Calculated properties

When ScAg₂AsS₄ [P2/m, #10] is calculated with r²SCAN, the lowest photon energy hν with α ≥ 10 μm⁻¹ is 1.622 eV, the reflectivity at 589 nm is 44.24 %, the optical constant n at 589 nm is 4.245, the imaginary part of the refractive index at 589 nm is 1.716, the optical constant n at 193 nm is 1.319 and the imaginary part of the refractive index at 193 nm is 1.722. We ran evGW@r2SCAN on Li3NbO4 [I-43m] and found that its calculated direct band gap is 7.060 eV and its median energy of optical excitations is 11.89 eV.